First-principles data

Compound & Symmetry & Case & Method & Remark & Result & measured \\
\hline
tetragonal BaO & P4$_{2}$/mnm, #136 & - & AM05 & - & energy of formation -2.6 eV per atom & BaO (Fm-3m): formation enthalpy -548 kJ/mol (298.15 K) \\
Zr5Zn2Sn & Fmmm & neutral Zn vacancy (site 1 of 2), 32-atom cell, from the pure elements & r²SCAN & doubtful: it includes the strain energy of another functional's geometry & defect formation energy 1.3 eV & - \\
tetragonal Cu$_{2}$Pt$_{3}$ & P4/m, #83 & (110) slab, slab thickness = 17.2 Å & MACE-MPA-0 (machine-learned potential) & - & surface energy 1.9 J/m² & - \\
tetragonal Bi$_{2}$SnZn & I$\bar{4}$2d, #122 & - & r²SCAN & - & volume 35 Å³ per atom & - \\
KClF2 & R-3m & (11-20) surface, 13.0 Å film & HSE & - & calculated band gap 5.2 eV & - \\
monoclinic Ga$_{8}$P$_{2}$As$_{3}$Sb$_{3}$ & Pm, #6 & neutral gallium-on-phosphorus antisite (site 1 of 2), 32-atom supercell, referenced to the pure elements & DFT-LDA & doubtful: it includes the strain energy of another functional's geometry & defect formation energy 1.3 eV & - \\
orthorhombic ScSe & Cmcm, #63 & - & r²SCAN & - & density of states within about 0.4 eV of the Fermi level 0.502 states/eV per atom & - \\
monoclinic PtIr$_{2}$Co$_{3}$Ti$_{2}$ & C2/m, #12 & - & optB88-vdW & - & volume 13 Å³ per atom & - \\
GeSi5 & C222 & neutral Si vacancy (site 2 of 7), 48-atom cell & r²SCAN & - & mean outward shift of the defect site's first shell of neighbours -0.154 Å; largest shift of a host atom 0.293 Å & - \\
Ba4LaO5 & I4 & (100) surface, 4.3 Å film & GGA-PBEsol & - & density of states within about 0.2 eV of the Fermi level 0.274 states/eV per atom & - \\
monoclinic NbFrOBr$_{4}$ & C2, #5 & neutral francium vacancy defect, 35-atom simulation cell & GGA-PBEsol & - & net spin moment of the cell 1 μB; largest spin moment on one atom 0.385 μB & - \\
Y$_{3}$Si & - & thin (010)-oriented layer, slab thickness of about 14 Å & HSE & doubtful: this k-mesh is coarse for a metal & work function 3.1 eV & - \\